At the SevenNet-0 (machine-learned potential) level, tetragonal zircon BiVO₄ (-1.2% uniaxial strain along [110]) shows a ΔE vs. the undeformed cell of 0.242 meV/atom and a stress along the uniaxial loading direction (positive for tension) of -0.444 GPa.
At the PET-OMat-S (machine-learned potential) level, BaNi₂P₂ (I4/mmm, #139) (+1% biaxial strain in the (001) plane) shows a ΔE vs. the undeformed cell of 1.104 meV/atom and a mean biaxial stress (tension positive) of 0.959 GPa.
According to MACE-MPA-0 (machine-learned potential), ScInN2 (R-3m) (-4.5% uniaxial strain along [0001]) has a ΔE vs. the undeformed cell of 19.83 meV/atom and a stress along the uniaxial loading direction (positive for tension) of -11.79 GPa.
According to PET-OMat-S (machine-learned potential), Lu₃Mn₃Ga₂Si (P6̄, #174) (-2% biaxial strain in the (0001) plane) has a ΔE vs. the undeformed cell of 4.249 meV/atom and a mean biaxial stress (tension positive) of -1.859 GPa.
At the MACE-MPA-0+D3(BJ) (machine-learned potential) level, LaYS₃ (P3m1, #156) (+1% uniaxial strain along [11-20], other dimensions held) shows a ΔE vs. the undeformed cell of 0.775 meV/atom and a stress along the uniaxial loading direction (positive for tension) of 1.002 GPa.
At the PET-OMAD-S (machine-learned potential) level, YScAlN₃ (Imm2, #44) (+2.4% uniaxial strain along [001], other dimensions held) shows a ΔE vs. the undeformed cell of 8.131 meV/atom and a stress along the uniaxial loading direction (positive for tension) of 9.066 GPa.
According to DFT (PBEsol), Pd₂Ag₇Cu₃Sn₄ (Pm, #6) (-3.6% uniaxial strain along [001]) (remark: doubtful) has a ΔE vs. the undeformed cell of 5.503 meV/atom.
At the r2SCAN+rVV10 level, willemite-II Si₃N₄ (+1% biaxial strain in the (001) plane) shows a ΔE vs. the undeformed cell of 2.378 meV/atom and a mean biaxial stress (tension positive) of 4.009 GPa.
At the GFN1-xTB (tight binding) level, hexagonal-diamond Ge (P6₃/mmc, #194) (+2.4% uniaxial strain along [11-20], other dimensions held) shows a ΔE vs. the undeformed cell of 4.669 meV/atom and a stress along the uniaxial loading direction (positive for tension) of 2.578 GPa.
At the non-SCC DFTB (tight binding) level, high quartz (SiO₂) (+1% biaxial strain in the (10-10) plane) shows a ΔE vs. the undeformed cell of 1.757 meV/atom and a mean biaxial stress (tension positive) of 2.158 GPa.
According to PET-OMAD-S (machine-learned potential), WMoGe₂Si₂ (C2/m, #12) (+1.5% biaxial strain in the (010) plane) has a ΔE vs. the undeformed cell of 8.136 meV/atom and a mean biaxial stress (tension positive) of 5.983 GPa.
At the DFT (PBEsol) level, La₂Ru₆SiGe₃ (P6̄m2, #187) (-2.4% biaxial strain in the (0001) plane) (remark: doubtful) shows a ΔE vs. the undeformed cell of 18.48 meV/atom.